{"compound": "(CH3)2NNH2 adsorbed on Ir(111) with a precoverage of 7.8 NH nm⁻²", "system": "cell cross-section 1.03 nm^2", "method": "RPBE//rev-vdW-DF2", "remark": "the same calculation in rev-vdW-DF2 missed its lab check on clean surfaces; the layer has a lower arrangement that the search missed", "surface binding energy of the adsorbate, Eb (negative if bound) [eV]": -0.08}
{"compound": "(101)-oriented α-cristobalite SiO2 with 4.9 single surface silanol groups per square nanometer", "system": "etch step (*CH2)SiF3 + HF(g) + H2O(g) → *CH3 + H2O(g) + SiF4(g) (HF breaking the last Si-C back bond, with H2O as the proton's relay), supercell cross-section 1.63 nm²", "method": "transition-state theory on rev-vdW-DF2//r2SCAN+rVV10", "remark": "r2SCAN+rVV10 missed its lab check on barriers", "base-10 logarithm of the first-order rate constant in s⁻¹ for reaction of the adsorbed reactant at 25 °C": -16.9, "base-10 logarithm of the first-order rate constant in s⁻¹ for reaction of the adsorbed reactant at 250 °C": -4.3, "base-10 logarithm of the first-order rate constant in s⁻¹ for reaction of the adsorbed reactant at 600 °C": 2.5}
{"compound": "hafnium zirconate", "space_group": "Pc, #7", "system": "O-site N adjacent to Hf-site Al, polar orthorhombic phase, Hf and Zr in alternate (001) planes, charge +3, at a 3-fold site of O, C1 symmetry, atom: the defect's Al, with 4 O, 1 N, 1 Hf and 1 Zr as neighbours", "method": "r2SCAN meta-GGA", "on-site force constant along the stiffest axis (all other atoms fixed) [eV/Å²]": 31.6, "second-largest eigenvalue of the single-atom Hessian (all other atoms frozen) [eV/Å²]": 22.0, "self-force constant along the softest principal axis with the rest of the lattice frozen [eV/Å²]": 14.1}
{"compound": "the reaction MoO2(acac)2* → MoO2(CH3C(O)CHC(CH2)O)(acac)* + H* on Mo(321) precovered with 16.2 B per nm²", "system": "1.67 nm² cell, acac: acetylacetonate", "method": "harmonic transition-state theory on optB88-vdW//rev-vdW-DF2", "remark": "the same calculation in rev-vdW-DF2 missed its lab check on clean surfaces' barriers; may be too fast, as any rise to the separated fragments isn't counted", "log₁₀ of the forward rate constant kf (s⁻¹) at 200 °C": 4.2, "log₁₀ of the forward rate constant kf (s⁻¹) at 300 °C": 5.5, "log₁₀ of the forward rate constant kf (s⁻¹) at 400 °C": 6.4, "log10 of the reaction probability per gas-surface collision at 300 °C": 0.0}